First-principles data

Within a mean-field microkinetic model on rev-vdW-DF2 (worse than guessing on published processes), Mo thermal ALD on Mo(110) with MoO2I2 as the precursor and CH3CH(CH3)OH as the co-reactant (doses: 10 Pa for 2 s then 100 Pa for 10 s, with 5 s purges) (remark: this model missed its lab check; saturation is unsure, as dense layers rebuild the surface; no growth of Mo; that may be false, as this functional puts deposition too far uphill) is found to have a net growth per cycle (GPC) of Mo at 100 °C of 0.00 atoms/nm² and a net growth per cycle (GPC) of Mo at 300 °C of 0.00 atoms/nm².